DFT results

Al<sub>4</sub>B<sub>4</sub>N<sub>7</sub>P [Pm] | rVV10 | volume 11.5 Å³/atom